{"formula": "Ru4SnTa2Zn", "sg": "I4_1/amd, No. 141", "xc": "hybrid DFT (HSE06)", "net magnetization [Bohr magnetons per atom]": 0.00}
{"formula": "AlNbO3", "sg": "Pmn2_1, No. 31", "xc": "DFT (r2SCAN)", "net magnetization [Bohr magnetons per atom]": 0.00}
{"formula": "Ga2InNi3", "sg": "P-3m1, No. 164", "xc": "DFT (r2SCAN)", "net magnetization [Bohr magnetons per atom]": 0.00}
{"formula": "HfO3Sn", "sg": "R-3, No. 148", "xc": "DFT (r2SCAN)", "net magnetization [Bohr magnetons per atom]": 0.00}